Calculated properties

| Formula | System | Theory | Remark | High-frequency dielectric constant perpendicular to the c axis | Optical dielectric constant along the c-axis |
|---|---|---|---|---|---|
| AlN (wurtzite), In content 4.17% and Y content 4.17% of cation sites | stress-free, one quasi-random Al44In2Y2N48 cell | r2SCAN+rVV10 | this method missed its lab check | 4.43 | 4.60 |
| GaN (wurtzite), Zr content 12.5% of cation sites, compensating cation vacancies 4.17% of cation sites | stress-free, one quasi-random Ga40Zr6N48 cell | PBEsol | the same calculation in r2SCAN+rVV10 missed its lab check | 6.21 | 6.38 |
| wurtzite Al0.75Sc0.25N with Gd on 16.7% of the cation sites | stress-free, one quasi-random Al28Sc12Gd8N48 cell | LDA | the same calculation in r2SCAN+rVV10 missed its lab check | 5.83 | 6.04 |
| w-AlN:In with In at 8.33% of cation sites | (0001) film at +1% biaxial strain, one quasi-random Al44In4N48 cell | PBEsol | the same calculation in r2SCAN+rVV10 missed its lab check | 4.79 | 5.00 |
| wurtzite AlN with a B cation site fraction of 16.7% and every dopant column along c fully occupied | stress-free, Al40B8N48 cell | LDA | the same calculation in r2SCAN+rVV10 missed its lab check | 4.58 | 4.78 |
| w-GaN:Gd with Gd at 33.3% of cation sites | (0001) film at +2% biaxial strain, one quasi-random Ga32Gd16N48 cell | r2SCAN+rVV10 | this method missed its lab check | 6.36 | 6.32 |
| AlN (wurtzite), Be content 25% and Ge content 25% of cation sites | stress-free, one quasi-random Al24Be12Ge12N48 cell | HSE06 | the same calculation in r2SCAN+rVV10 missed its lab check | 4.51 | 4.66 |
| w-ZnO:Mg with Mg at 66.7% of cation sites | (0001) film at -1% biaxial strain, one quasi-random Mg32Zn16O48 cell | LDA | the same calculation in r2SCAN+rVV10 missed its lab check | 3.41 | 3.50 |
| wurtzite AlN with Y on 33.3% of the cation sites | (0001) film at 0% biaxial strain, one quasi-random Al32Y16N48 cell | r2SCAN+rVV10 | this method missed its lab check | 5.18 | 5.25 |
| GaN (wurtzite), Ca content 25% and Ta content 12.5% of cation sites | stress-free, one quasi-random Ga30Ca12Ta6N48 cell | HSE06 | the same calculation in r2SCAN+rVV10 missed its lab check | 5.39 | 5.35 |
| w-AlN:Lu with Lu at 33.3% of cation sites | (0001) film at 0% biaxial strain, one quasi-random Al32Lu16N48 cell | LDA | the same calculation in r2SCAN+rVV10 missed its lab check | 5.44 | 5.64 |
| GaN (wurtzite), Zn content 8.33% and Nb content 4.17% of cation sites | stress-free, one quasi-random Ga42Zn4Nb2N48 cell | r2SCAN+rVV10 | this method missed its lab check | 5.67 | 5.85 |
| wurtzite AlN with Lu on 16.7% of the cation sites | (0001) film at -3% biaxial strain, one quasi-random Al40Lu8N48 cell | LDA | the same calculation in r2SCAN+rVV10 missed its lab check | 4.98 | 5.18 |
| wurtzite GaN with Sc on 16.7% of the cation sites | (0001) film at +1% biaxial strain, one quasi-random Ga40Sc8N48 cell | r2SCAN+rVV10 | this method missed its lab check | 5.65 | 5.77 |
| GaN (wurtzite), Mg content 8.33% and Hf content 8.33% of cation sites | stress-free, one quasi-random Ga40Mg4Hf4N48 cell | LDA | the same calculation in r2SCAN+rVV10 missed its lab check | 5.84 | 6.05 |
| GaN (wurtzite), Ca content 8.33% and Ta content 4.17% of cation sites | stress-free, one quasi-random Ga42Ca4Ta2N48 cell | LDA | the same calculation in r2SCAN+rVV10 missed its lab check | 5.93 | 6.11 |